Calculated properties

InGaZnO$_{4}$ (amorphous, quench rate = 3 K/ps), O atom (bonded to 1 In and 3 Zn; 3.87 Å from the defect) at an O vacancy holding two H (charge +2; as one H on metal and a hydroxyl; the missing O was bonded to 3 Ga; nearest metals Ga at 1.6 Å, Ga at 2.1 Å, Ga at 2.7 Å, Ga at 2.9 Å and In at 3.4 Å) by LAK on r2SCAN geometries (remark: such values missed their lab check; a learned potential made the glass; includes a lasting rearrangement of the glass) -> ¹⁷O QCC (C_Q) 2.18 MHz
unsupported monoclinic θ-Al$_{2}$O$_{3}$(100) film (C2/m, 6 cation layers), 1 NH$_{3}$ adsorbed per side per 33 Å², (2×1) surface unit cell, indices of the 11.8 × 2.9 × 5.6 Å bulk cell by r2SCAN+rVV10 (remark: not checked against measurements; the lowest empty level may be a vacuum state; sensitive to the arrangement of H; the k-mesh can miss a band edge) -> depth of the conduction band minimum below the vacuum level, averaged over both faces 0.56 eV, calculated band-gap energy (counting any surface states) 3.88 eV
α-cristobalite SiO$_{2}$(101) with 4.9 single Si-OH groups per nm², reaction O-Sn(NMe2)3* → O-Sn(NMe2)(NMeCH2)* + HNMe2 (hydrogen transfer between ligands; following O-H* + Sn(NMe2)4 → O-Sn(NMe2)3* + HNMe2; the grafted Sn is bonded to one O of the surface), 1.63 nm² simulation cell by transition-state theory on rev-vdW-DF2//r2SCAN+rVV10 (remark: not checked against measurements; a lower path may exist) -> log10 of the rate coefficient for crossing the barrier, in s⁻¹, at 100 °C -12.1, log10 of the rate coefficient for crossing the barrier, in s⁻¹, at 200 °C -6.9, log10 of the rate coefficient for crossing the barrier, in s⁻¹, at 300 °C -3.6, log10 of the rate coefficient for crossing the barrier, in s⁻¹, at 400 °C -1.2
the reaction HCO* → CH* + O* on Ru(0001) by RPBE//rev-vdW-DF2 -> activation energy from the adsorbed reactant 0.87 eV
bond-breaking step HCOOH* → HCOO* + H* on oxygen-precovered molybdenum (110), 10.7 O nm⁻², periodic surface cell of 1.12 square nanometres by harmonic transition-state theory on rev-vdW-DF2 (remark: this method missed its lab check on clean surfaces' barriers; the layer rearranges into a lower form than its reference; the layer has a lower arrangement that the search missed; counts from the reactant's rearranged layer; the top may be too high, as its layer is in a higher form than the reactant's) -> lg(k$_{fwd}$/s⁻¹) at 200 °C 3.8, lg(k$_{fwd}$/s⁻¹) at 300 °C 5.5, lg(k$_{fwd}$/s⁻¹) at 400 °C 6.6, log10 of the reverse rate constant in s⁻¹ at 300 °C, per site at unit coverages -4.9
freestanding ZrO$_{2}$ membrane with (010) faces and 5 cation layers, derived from the antipolar orthorhombic Pbca polymorph, pristine surface, indexed using lattice parameters 10.1, 5.3 and 5.1 Å by one-shot HSE06 on r2SCAN+rVV10 orbitals and geometries (remark: not checked against measurements) -> γ$_{surf}$ (mean of both faces) 1.55 J m-2, ΔE vs. bulk monoclinic (P21/c) 549.8 meV per cation, energy of the parent bulk crystal relative to the bulk monoclinic (P21/c) phase 54.5 meV per cation
H-terminated Si(110) (one H per top Si atom) with 2.4 H per nm² replaced by Cl, in-plane supercell area: 1.25 nm2 by r2SCAN+rVV10 (remark: from a provisional projection) -> ICOHP(Cl-Si), mean for added Cl bonded to 1 Si -6.74 eV, average covalent bond order ICOBI between Cl and Si for newly added Cl bonded to 1 Si 0.85
a-InGaZnO (In:Ga:Zn = 1:1:2), O atom (bonded to 2 In and 1 Zn at 1.91 to 2.07 Å), undefected host, quenched structure no. 6 by r²SCAN (remark: such values missed their lab check; a learned potential made the glass) -> ¹⁷O QCC (C_Q) 3.26 MHz, EFG tensor asymmetry 0.66
the aqueous cleavage of the Si-O bond of Si(OH)3-OSiH3 (a cluster model of SiO2) by water (helped by HF), 3 further explicit waters, etchant at 1 mol/L, associative path by r2SCAN-D4/SMD//B3LYP-D4 (remark: this method missed its lab check) -> ΔG‡ at 25 °C (maximum rise in G from the reactants or any prior minimum) 76.5 kJ/mol, log10 of the Eyring rate constant per bond (s⁻¹) at 25 °C and 1 M etchant -0.6
cristobalite-like GeSe$_{2}$ (I$\bar{4}$2d), indium substituting for germanium by r2SCAN+rVV10 with HSE06 band edges (remark: a further charge may be stable; this method missed its lab check) -> q$_{max}$ (stable charge states) 0.00 e, lowest stable charge state -1 e
N4 Si3, recoiling N atom, one simulation in a 182-atom β-Si$_{3}$N$_{4}$ cell at 0 K, 17.2 eV transferred to an atom outside the threefold axes with 3 bonds to Si, momentum tilted approx. 3° from [$\bar{1}$010] and 55° from the direction of a bonded neighbour, N atom at forward distance 4.1 Å and lateral offset 0.5 Å by RPBE on r2SCAN geometries (remark: not checked against measurements) -> maximum potential energy along the trajectory relative to the perfect crystal 13.66 eV